Simulation summary

Within DFT (PBE), diamond cubic Si is found to have a bulk elastic modulus of 89 GPa. Experiment gives it a bulk modulus of 99 GPa (diamond). Within DFT (PBEsol), Ga2AlP2Sb (space group I-4m2) is found to have a bulk elastic modulus of 72 GPa. Tl (space group Im-3m, no. 229) was studied in DFT (PBE), where its bulk elastic modulus equals 27 GPa. In experiments on Tl (hcp, P63/mmc), the bulk modulus is 35.9 GPa. antifluorite K2Se (space group Fm-3m, no. 225) (at 2 GPa) was studied in DFT (PBEsol), where its bulk elastic modulus equals 26 GPa. Within PET-OMAD-S (machine-learned potential), CsCl-type NiBe is found to have a bulk elastic modulus of 178 GPa. Within DFT (PBEsol), zinc blende CdS (at 4 GPa) is found to have a bulk elastic modulus of 80 GPa. Measurements on CdS (P63mc) at ambient pressure find a bulk modulus of 62 GPa. TiSiC2 (space group P-4m2, no. 115) was studied in DFT-LDA, where its bulk elastic modulus equals 199 GPa. CaZnC2O6 (space group R-3, no. 148) was studied in PET-OMAD-S (machine-learned potential), where its bulk elastic modulus equals 97 GPa.